{"formula": "H₂S/C54-TiSi₂(001), clean surface", "case": "intact molecule, surface coverage 0.64 nm^-2", "xc": "RPBE", "remark": "the thin slab distorts; the surface is metastable, as it has a lower form; at best metastable, as a reacted form is lower in r2SCAN+rVV10", "closest bonding distance of adsorbate S to surface Ti [angstrom]": 2.68}
{"formula": "BuSH adsorbed on bare TiN(100)", "case": "intact molecule, surface coverage 0.86 nm^-2", "xc": "vdW-DF2", "closest bonding distance of adsorbate S to surface Ti [angstrom]": 2.81}